DFT results

Q: What does DFT (r2SCAN) give for VLiN$_2$ [P4$_1$2$_1$2]?
A: The heat of formation is -1.02 eV/atom.

Task: estimate the r²SCAN+rVV10 result for Y$_2$CaTe$_4$ [C2/m].
Answer: heat of formation -1.75 eV/atom

Q: What does DFT (PBE) give for CoSi$_3$BP$_4$ [P1]?
A: The heat of formation is -0.34 eV/atom.

Q: What does DFT (r2SCAN) give for ZrTaIr6B2 [Fm-3m]?
A: The heat of formation is -0.37 eV/atom.

Task: estimate the DFT (r2SCAN) result for SnNi$_2$Hf$_2$ [Pm].
Answer: heat of formation -0.48 eV/atom

Task: estimate the r²SCAN+U result for FeKCl$_4$ [I$\bar{4}$].
Answer: heat of formation -1.47 eV/atom

Task: estimate the r²SCAN+U+rVV10 result for WCl$_3$ [C2/m].
Answer: heat of formation -1.08 eV/atom

Q: What does DFT (PBE) give for Co$_{17}$Sr$_2$ [R$\bar{3}$m]?
A: The heat of formation is 0.11 eV/atom.